Simulation summary

harmonic transition-state theory on rev-vdW-DF2 gives RhCl(CO)2* dissociation to Rh(CO)2* + Cl* on Al/Rh(111) with 11.9 Al atoms/nm² (in-plane cell area 1.01 nm²) (remark: this method missed its lab check on clean surfaces' barriers; the search may have missed a lower arrangement of the layer; may be too fast, as any rise to the separated fragments isn't counted) a log10 of the reactive uptake coefficient per gas-surface collision at T = 300 °C of 0.0.
r2SCAN predicts that RuO2 (space group P42/mnm) (rutile-type structure, in tension along [100], other stresses relaxed) (remark: run without spin, though a magnetic state lies lower at the highest stress) has a Cauchy stress at 1% tensile strain of 1.01 GPa, a Cauchy stress at 2.5% tensile strain of 2.73 GPa, a Cauchy stress at 5% tensile strain of 6.20 GPa, a Cauchy stress at 7.5% tensile strain of 10.5 GPa, a Cauchy stress at 10% tensile strain of 15.6 GPa and a Cauchy stress at 12.5% tensile strain of 21.2 GPa.
transition-state theory on HSE06-D3(BJ)//r2SCAN+rVV10 gives the etch step (*NH)(*O)2SiF + H2O(g) → (*O)2SiF(OH)···*NH2 (H2O adding across the Si-N back bond; NH in place of one of the site's O neighbours) on silanol-terminated alpha-cristobalite SiO2 (101) surface, 4.9 OH nm⁻², all single silanols (surface area of 1.63 nm² per cell) (remark: r2SCAN+rVV10 missed its lab check on barriers) a log10(rate/s⁻¹) per free site, from the gas at 1 Torr and 25 °C of -13.6, a log10(rate/s⁻¹) per free site, from the gas at 1 Torr and 250 °C of -7.0, a log10(rate/s⁻¹) per free site, from the gas at 1 Torr and 600 °C of -3.4, a log10 of the rate constant (s⁻¹) from the adsorbed state at 25 °C of -13.0, a log10 of the rate constant (s⁻¹) from the adsorbed state at 250 °C of -2.3 and a log10 of the rate constant (s⁻¹) from the adsorbed state at 600 °C of 3.3.
one-shot HSE06 on r2SCAN+rVV10 orbitals and geometries predicts that polar o-HfO2 (100) (bulk Pmn2_1, free-standing slab, 8 cation layers) (2 adsorbed H2O per face per 39 Å² surface unit cell, indices based on a 3.4 × 5.1 × 3.8 Å unit cell) (remark: not checked against measurements; sensitive to the arrangement of H; the k-mesh can miss a band edge) has an E_vac − E_VBM averaged over both surfaces of 7.75 eV, an electron affinity E_vac − EC (avg. of both sides) of 2.04 eV and a calculated energy gap (counting any surface states) of 5.7 eV.
r2SCAN predicts that an In atom (bonded to 4 O; 3.04 Å from the defect) at an O vacancy (charge +2; the missing O was bonded to 3 In and 1 Zn; nearest metals In at 2.3 Å, Zn at 2.4 Å, In at 2.7 Å, In at 2.8 Å and In at 3.0 Å) in amorphous In-Zn-O with In:Zn = 2:1 (remark: not checked against measurements; a learned potential made the glass; includes a lasting rearrangement of the glass; without the cell's charged background, about 0.2 eV higher per unit of positive charge; with the core hole its sign may differ) has an initial-state In 1s binding energy relative to the average for indium in the defect-free film of 0.38 eV and an initial-state In 1s core-level binding energy shift relative to the same atom in the defect-free structure of 0.03 eV.
PBEsol on r2SCAN geometries predicts that Mn diffusion by exchange with a vacancy in AlNTi2 (space group P63/mmc) (replacing aluminum, with an aluminum-site vacancy as its partner) (remark: not checked against measurements) has a solute–vacancy binding energy (positive = attractive) of -0.05 eV.
r2SCAN predicts that Cl substituting for Co at the coincidence interface of B20 CoSi(001) with TiN(001) (most stable solute position, Γ = 1/0.77 atoms/nm², 4:9 interface supercell, twisted by 0°, TiN lattice strained -2.4% and -2.4%) (remark: an idealized interface, with no sites tried inside the TiN; r2SCAN probably overstates its magnetism; the host has moments that may be an artifact; the interface was relaxed in a higher electronic state) has a d_min(Cl-Co) at the Cl solute of 2.16 angstrom, a d_min(Cl-Si) at the Cl solute of 2.23 angstrom, a d_min(Cl-Ti) at the Cl solute of 2.30 angstrom, a d_min(Cl-N) at the Cl solute of 2.82 angstrom, a q_Bader of the Cl solute of -0.81 e and a Voronoi volume VV of solute Cl of 15.2 Å^3.
PBEsol gives perovskite-phase CaTiO3 with Na occupying 1 of the Ca sites and Nb occupying 1 of the Ti sites in 8 formula units (one SQS supercell relaxed to zero stress, P1 symmetry, pseudocubic a ≤ b ≤ c) (remark: not checked against measurements) a unit-cell edge length a of 3.808 angstrom, a cell length b of 3.814 angstrom, a cell parameter along the c axis of 3.830 angstrom and a volume per formula unit of 55.63 Å^3.
r2SCAN gives an O atom (bonded to 2 Ga and 1 Zn; 3.88 Å from the defect) at interstitial H (charge -1; as a hydroxyl; nearest metals Ga at 2.3 Å, In at 2.7 Å, In at 2.8 Å, In at 3.1 Å and Ga at 3.2 Å) in amorphous InGaZnO_x (In/Ga/Zn molar ratio 2/3/1) (remark: such values missed their lab check; a learned potential made the glass; it may ionize in a larger cell; metals trap two of the electrons, and in HSE06 such forms are almost never as stable as charge +1) a nuclear quadrupole coupling constant C_Q of ¹⁷O of 5.35 MHz and a quadrupolar asymmetry parameter ηQ of 0.51.
ωB97M-V//ωB97X-D3(BJ) gives the product-side complex of the gas-phase protolysis Mo(N(CH3)2)4 + N2H4 = Mo(N(CH3)2)3(NH2NH) + HN(CH3)2 (multiplicity: singlet) (remark: not checked against measurements) a relative enthalpy ΔH at 298 K (isolated reactants taken as zero) of -45.0 kJ mol⁻¹.
LC-ωPBE-D3(BJ)/SMD//B3LYP-D4 with no outer waters predicts that the formation of [Pd(C2H8N2)2]²⁺ from [Pd(C2H8N2)(H2O)2]²⁺ and C2H8N2 with release of 2 H2O in aqueous solution (ligand, in any protonation state: ethylenediamine) (remark: the same calculation in ωB97M-V/SMD missed its lab check; the method's mean absolute error on like measurements is 10.4 log units) has a log K for binding at 25 °C of 27.1.
r2SCAN predicts that an In atom (with a share of the trapped electrons; neighbours O at 2.25, 2.27, 2.31, 2.36 and 2.41 Å; nearest metal Zn at 3.03 Å; 1.91 Å from the defect) at an O vacancy (charge 0; the missing O was bonded to 3 In; nearest metals In at 1.9 Å, In at 2.0 Å, In at 2.6 Å, Ga at 2.7 Å and Ga at 3.2 Å) in amorphous InGaZnO_x (In/Ga/Zn molar ratio 2/1/3) (remark: a learned potential made the glass) has a sphere-projected s population difference for the same atom (defective minus defect-free) of 0.12.
LC-ωPBE-D3(BJ)/SMD//B3LYP-D4 gives the aqueous cleavage of the Si-Si bond of Si(SiH3)2(OH)-SiH3 (a cluster model of silicon) by OH⁻ (2 further explicit waters, etchant at 1 mol/L, associative path) (remark: this method missed its lab check) a ΔG(separated reactants → product complex) at 25 °C of -91.9 kJ mol⁻¹.
r2SCAN-D4/SMD//B3LYP-D4 predicts that the Zn(OH)(H2O)2-OIn(OH)2(H2O) cluster (model of an In-, Ga-, Zn- or Sn-based oxide such as IGZO or ITO) undergoing Zn-O bond cleavage by oxalic acid in aqueous solution (plus 3 explicit H2O, etchant conc. 1 M, route beginning with attachment of the incoming group to the metal) (remark: this method missed its lab check; includes the metal's uptake of water; the metal may hold too few waters; forms with a further bridge, which can be much lower, were left out) has a Gibbs free energy of the reactant complex relative to the separated reactants at 25 °C of -89.9 kJ mol⁻¹, a ΔG_TS1 relative to the sum of the isolated reactants (Zn–O bond making, T = 25 °C) of -87.1 kJ mol⁻¹, a relative Gibbs energy of intermediate 1 (bond intact, new group other than H2O on the metal center, 25 °C, separated reactants = 0) of -103.0 kJ mol⁻¹, a G_rel(TS2) at 25 °C (Zn–O bond making, isolated reactants = 0) of -94.7 kJ mol⁻¹, a relative Gibbs energy ΔG of INT2 (bond uncleaved, incoming non-water group bound to the metal, 25 °C, separated reactants as zero) of -119.0 kJ mol⁻¹ and a TS3 free energy vs. free reactants (Zn-O bond rupture, 25 °C) of -88.6 kJ mol⁻¹.
HSE06 on r2SCAN+rVV10 geometries gives Pca2₁ ZrO2 with 6.25% Ce on the cation sites (biaxially strained (+2%) (001) film, single Zr30Ce2O64 SQS, coherent polarization reversal by exchange of the polar and nonpolar spacer layers) (remark: the band's highest image may be no saddle) a calculated energy gap (at the transition state) of 4.1 eV.
rev-vdW-DF2 gives AlI3 on the Al/Co-terminated (110) surface of CoAl at an initial CO coverage of 6.6 nm⁻² (in-plane cell area 0.91 nm²) a Bader net charge Q_ads of 0.41 e, a change in work function due to adsorption of 0.00 eV and a highest harmonic vibrational frequency of the adsorbate of 413 cm^-1.
r2SCAN gives an O atom (bonded to 3 Ga; 3.14 Å from the defect) at an O vacancy holding one H (charge -1; as H on metal; the missing O was bonded to 2 Ga and 1 Zn; nearest metals Zn at 1.8 Å, Ga at 1.9 Å, Ga at 2.1 Å, Zn at 2.7 Å and Ga at 3.4 Å) in amorphous Ga-Zn oxide (Ga:Zn = 1:2) (remark: not checked against measurements; a learned potential made the glass; metals trap two of the electrons, and in HSE06 such forms are almost never as stable as charge +1; without the cell's charged background, about 0.2 eV higher per unit of positive charge; with the core hole its sign may differ) an initial-state O 1s binding energy relative to the average for oxygen in the defect-free film of 0.06 eV and an initial-state O 1s core-level binding energy shift relative to the same atom in the defect-free structure of -0.10 eV.
ωB97M-V//ωB97X-D3(BJ) predicts that gaseous V(SMe)4 (name: tetrakis(methanethiolato)vanadium) (remark: not checked against measurements; far from the other functionals) has an adiabatic electron affinity EA_ad of 2.60 eV and a vertical detachment energy of the anion of 2.90 eV.
r2SCAN+rVV10 predicts that the band of the antisymmetric Al-O stretch of O bonded to two Al and Hf (mixed with the skeletal bend at Hf bonded to Cl and three O; 3 modes per cell) at the reacting site after the step O-H* + (O)2HfCl2* → (O)3HfCl* + HCl (earlier: HfCl4 binds at O-H and loses Cl as HCl, then the grafted group loses Cl as HCl to another O-H) on hydroxylated α-Al2O3(0001), with 15.3 bridging OH per nm² (1.4 nm² cell) (remark: the product may have lower forms; less sure, as it couples to atoms that were held) has a share of the assigned vibration in the band of 27 %.
HISS predicts that interstitial O near the interface of SiO2 on the polar faces of Al0.25Ga0.75N (5.7 Å into the amorphous SiO2 from interface 2, the N face, (000-1), of Al0.25Ga0.75N against SiO2, bonded to 1 O + 1 Si at charge +1, bonded to 1 Ga + 1 Si at charge -2) (remark: one site in one model; shallow levels aren't counted; includes a wider rearrangement of the stack; the defect moves or rebonds away from this site; its depth differs with its charge) has a stable charge state q at EF = EV (Al0.25Ga0.75N) of 1 e and a thermodynamically stable charge state at EF = E_CBM in Al0.25Ga0.75N of -2 e.
HSE06 gives La on Hf's site next to Y on Hf's site in HfZrO4 (space group Pc) (an ordered alloy, in its lowest form at each charge) (remark: not checked against measurements) a relaxation volume of the defect with charge 0 of 20.1 Å^3, a strain derivative of the formation energy in charge state 0 under tensile biaxial strain in the (001) plane of -332 meV/% and a ∂E_form/∂ε for [100] uniaxial loading with free lateral relaxation, tensile strain positive, charge 0 of -127 meV/%.
r2SCAN predicts that the N-H pair (N_P–H_i) in GaP (charge -1, C2v symmetry, local vibrational mode: the highest of 6, an asymmetric Ga-H-Ga stretch) (remark: the cell may be too small) has a harmonic frequency shift on replacing the defect's hydrogen with deuterium of -385.1 cm^-1 and a ratio of harmonic wavenumbers before and after replacing the H atom in the defect with deuterium of 1.408.
CCSD(T)//ωB97X-D3(BJ) predicts that the gas-phase protolysis PtF6 + HCl → PtClF5 + HF (remark: the same calculation in ωB97M-V missed its lab check on activation energies; a large T1 diagnostic; strong spin-orbit coupling is left out; its basis overbinds saddles with such heavy atoms, so the barrier is probably too low) has an enthalpy change from the isolated reactants to the transition state of step 2 of 2 on the S = 1 surface at 298 K of -18.5 kJ mol⁻¹.
r2SCAN ΔSCF on r2SCAN+rVV10 geometries predicts that a surface O atom (bonded to Zn, and to Sn of the adsorbate; 0.6 Å above the adsorbate-free surface's top heavy atom) beside the adsorbed product of the step O-SnCl3* + H2O → O-SnCl2(OH)* + HCl (earlier: SnCl4 binds at O-H and loses Cl as HCl) on hydroxylated wurtzite ZnO(0001) with a bridging OH density of 5.6 × 10¹⁴ cm⁻² (adsorbed at an areal density of 0.92/nm²) (remark: its lab check passed, but had no case like this; the slab has an unscreened polarization field; the slab's own field lowers the top's lines by roughly 0.2 eV against the substrate's; the product may have lower forms) has an O 1s BE (vs. E_vac of the adsorbate-free surface, one-point calibration to experiment) of 532.51 eV, an O 1s BE shift from the substrate signal of -0.77 eV and an initial-state component of the O 1s binding energy shift with respect to the substrate line of -0.85 eV.
HSE06 predicts that the Hf-N pair (HfY–NO) in cubic O3Y2 (lowest formation energy configuration for each q) (remark: not checked against measurements) has a relaxation volume in charge state +1 with the Fermi level at the valence band maximum of -5.0 Å^3 and a ΔV_rel (q = +1, EF = EC) of -0.3 Å^3.
rev-vdW-DF2 gives the surface reaction CH3NC(CH2)NCH3* → CH3NC(CH2)NCH2* + H* over θ-CuAl2(101) (Al/Cu termination) a transition-state C–H bond length for the bond being broken of 1.78 angstrom, a ν_imag of the transition state (magnitude, slab frozen) of 575 cm^-1, a net adsorbate charge at the transition state from Bader analysis of -1.50 e and a ZPE correction to Ea,fwd of -0.19 eV.
rev-vdW-DF2 gives the band of the wag of CH2 bonded to C and S (mixed with the rock of CH3 bonded to C; one mode per cell) at the reacting site after the step EtSH → SEt* + H* (EtSH dissociates at a bond to H) on bare W(110) (1.1 nm² cell) (remark: such values missed their lab check in r2SCAN+rVV10; the product may have lower forms) a harmonic normal-mode frequency of 1197 cm^-1.
ωB97M-V/SMD//B3LYP-D4 gives the aqueous oxidation of the Ge-Ge bond of Ge(OGeH3)3-GeH3 (a cluster model of germanium under its native oxide) by H2O2 (3 additional explicit water molecules, 1 M etchant, stepwise oxidation) (remark: this method missed its lab check; ωB97M-V's barriers for Ge and SiGe are far above those from measured etch rates) a ΔG‡ component at 25 °C from the electronic energy in vacuum of -15.6 kJ mol⁻¹, a continuum solvation contribution to ΔG‡ at 25 °C of 67.9 kJ mol⁻¹, a ZPE contribution to ΔG‡ at 25 °C of 5.5 kJ mol⁻¹, a thermal enthalpy correction to ΔG‡ (excluding ZPE) at 25 °C of -5.4 kJ mol⁻¹ and an activation entropy term −TΔS‡ at 25 °C of 69.4 kJ mol⁻¹.
rev-vdW-DF2 gives an ordered monolayer of the aminosilane C15H35NSi (O-H* + R-SiMe2(NMe2) → O-SiMe2R* + HNMe2, R = undecyl) on OH-terminated 4H-SiC(0001), one OH per outermost Si atom (remark: not checked against measurements; on the hexagonally stacked one of this polytype's two terraces; a small difference, which magnifies errors) a ΔE per added molecule (2.04 → 2.44 molecules/nm², ΔE < 0 favorable) of 0.1 eV.
r2SCAN gives the 15 non-hydroxyl O atoms (those within 4 Å of the defect) at interstitial H (charge +1; as a hydroxyl; nearest metals Ga at 2.5 Å, Ga at 2.6 Å, Ga at 3.1 Å, Ga at 3.4 Å and Ga at 3.5 Å) in amorphous Ga-Zn-O with Ga:Zn = 5:1 (remark: not checked against measurements; a learned potential made the glass; without the cell's charged background, about 0.2 eV higher per unit of positive charge) a mean initial-state ΔEB(O 1s) relative to the same atoms with no defect of 0.18 eV.
r2SCAN-D4/SMD//B3LYP-D4 with 12 explicit outer waters predicts that the aqueous reduction half-cell reaction [PtCl2(OH)2(H2O)2] + 2 e⁻ ⇌ [PtCl2(OH)2]²⁻ + 2 H2O (remark: the method's mean absolute error on like measurements is 0.30 V) has a standard reduction potential E° versus the standard hydrogen electrode of 0.53 V.
r2SCAN ΔSCF gives a Ga atom (with a share of the trapped electrons; neighbours O at 1.82, 1.90 and 2.00 Å; nearest metal Zn at 2.39 Å; 1.39 Å from the defect) at an O vacancy (charge 0; the missing O was bonded to 2 Ga and 1 Zn; nearest metals Ga at 1.4 Å, Zn at 1.8 Å, Ga at 2.0 Å, Zn at 3.1 Å and Zn at 3.2 Å) in amorphous Ga-Zn-O with Ga:Zn = 1:1 (remark: not checked against measurements; a learned potential made the glass) a core-electron binding energy shift ΔCEBE of Ga 2p from the Ga mean in the defect-free film of -0.70 eV.